a slab model of the orthorhombic Pca21 HfO₂ (110) surface (free-standing, 8 cation layers) (c is the polar axis, O adatoms bound as peroxide, 1 per 36 Å² on each surface) was studied in HSE06 on r2SCAN+rVV10 geometries (remark: not checked against measurements; the k-mesh can miss a band edge), where its ionization potential (IP) at the face with the higher vacuum level equals 7.73 eV, its ionization energy of the surface with the lower vacuum level equals 5.78 eV, its EA (higher-vacuum-level surface) equals 3.75 eV, its electron affinity (E_vac − EC), lower-E_vac surface equals 1.80 eV and its calculated band gap Eg (counting any surface states) equals 3.99 eV.